Computed values

Crystal, Space group, System, Theory, Remark, Result, experimental value
monoclinic As2 Ba1 Mn1 O8, "C2/m, #12", "(100) slab, 4.0 Å slab", r²SCAN, not the ground state, ionisation energy 6.50 eV, -
Ti2CoCu3Al2, Pm, "Zn substituting for Al (5-fold site), 1 in 8", r²SCAN, -, density of states N(E) averaged over approximately EF ± 0.4 eV 0.645 states/eV per atom, -
tetragonal Se2 Te1 Zn3, "I-4m2, #119", -, PBEsol, -, Debye characteristic temperature from elastic data 253.8 K, -
tetragonal La4 Pt1, "I4/m, #87", -, optB88-vdW, -, density of states N(E) averaged over approximately EF ± 0.4 eV 1.415 states/eV per atom, -
monoclinic Cu1 Ir2 La2, "C2/m, #12", "hafnium substitutional on lanthanum (HfLa), 1 out of 12", vdW-DF2, doubtful: it includes the strain energy of another functional's geometry, substitution energy 0.64 eV, -
monoclinic Bi1 Sb1 Sc2 Te6, "Cm, #8", -, PET-OMAD-S+D3(BJ) (machine-learned potential), without LO-TO splitting, highest optical phonon frequency at Γ 238 cm^-1, -
cubic Hf1 Ni1 Rh1 Sn1, "F-43m, #216", "neutral rhodium on the hafnium site (RhHf), supercell size: 32 atoms", r²SCAN, -, density of states N(E) averaged over approximately EF ± 0.4 eV 0.661 states/eV per atom, -
Hf10Zn4AlGa, Cmmm, -, r²SCAN, -, Ga–neighbour distance averaged over the 12 closest atoms 3.042 Å, -
tetragonal Ga5 La4 Y1, "P4/mmm, #123", "(110) slab, 5.2 Å slab", PBEsol, -, γ_surf 0.94 J m-2, -
hexagonal In3 La3 Rh2, "P-62m, #189", "(10-10) slab, 13.2 Å slab", PBEsol, -, electron work function 2.66 eV, -
NpPd3, P63/mmc, -, optPBE-vdW, -, density of states N(E) averaged over approximately EF ± 0.4 eV 1.549 states/eV per atom; spin polarization near the Fermi level 90.86 %; highest spin magnetic moment among all atomic sites 3.291 μ_B, "NpPd3 (Pm-3m): ordered moment 2 μB (for Np, 4.2 K)"
trigonal Co10 Cu1 Ni1, "P3m1, #156", "ruthenium substitutional on cobalt (RuCo) (site 2 of 10), 10% Ru-doped", r²SCAN, -, density of states N(E) averaged over approximately EF ± 0.4 eV 0.788 states/eV per atom; spin polarization near the Fermi level -52.45 %; M_tot per cell 16.71 μ_B; highest spin magnetic moment among all atomic sites 1.973 μ_B, -
orthorhombic Hg1 Pb7 Te8, "Pmmm, #47", -, PBEsol, -, calculated electronic gap between occupied and empty levels 0.054 eV, -
Tl2LiAgIBrCl2, Pmm2, -, B3PW91, -, atomic volume 31.3 Å3/atom, -
rhombohedral Al8 C3 N4, "R-3m, #166", -, LDA, -, density of states N(E) averaged over approximately EF ± 0.4 eV 0.094 states/eV per atom, -
tetragonal Pt1 Rh1, "I4_1/amd, #141", "neutral platinum on the rhodium site (PtRh), supercell size: 32 atoms", r²SCAN, -, density of states N(E) averaged over approximately EF ± 0.4 eV 1.534 states/eV per atom, -
tetragonal Hg2 S1 Te2 Zn1, "I-4m2, #119", "(100) slab, 6.5 Å slab", mBEEF, -, calculated band gap 0.91 eV, -
rhombohedral ordered Mg0.4Zn0.6S0.2Se0.8, "R3m, #160", "(11-20) slab, 8.0 Å slab", r²SCAN, -, ⟨dNN⟩ 2.402 Å; separation of the film's two opposite outermost atomic planes 6.714 Å; smallest interatomic separation 2.256 Å, -
hexagonal Ba1 Ru1 Y3, "P6_3/mmc, #194", -, r²SCAN+D3(BJ), -, density of states N(E) averaged over approximately EF ± 0.4 eV 0.946 states/eV per atom, -
tetragonal ordered LaNi2Sb0.5As1.5, "P-4m2, #115", "gallium substitutional on antimony (GaSb), 1 out of 4", r²SCAN+SOC, -, density of states N(E) averaged over approximately EF ± 0.4 eV 0.542 states/eV per atom, -
cubic Cu1 In1 Pd1 Ti1, "F-43m, #216", -, MACE-MPA-0 (machine-learned potential), -, lowest ω_opt(Γ) (< 0 if imaginary) 107.3 cm^-1, -
hexagonal La3 Ni1 Sn1, "P6_3/mmc, #194", "cadmium substitutional on tin (CdSn), 1 out of 6", PBEsol, -, density of states N(E) averaged over approximately EF ± 0.4 eV 1.025 states/eV per atom, -
monoclinic ordered In0.5Ga0.5AlBSb3, "C2, #5", -, r²SCAN, -, G_Hill 36.37 GPa; VRH-averaged elastic modulus E 91.22 GPa; formation energy referenced to the Imm2 phases of InAlBSb3 and GaAlBSb3 4.806 meV per atom; νH 0.254; calculated Vickers hardness (empirical relation) 5.493 GPa; longitudinal wave velocity of the polycrystalline aggregate 4.592 km s⁻¹, -
rhombohedral Au1 Ba2 Mg1, "R3m, #160", -, PET-OMat-S (machine-learned potential), -, lowest ω_opt(Γ) (< 0 if imaginary) 44.96 cm^-1, -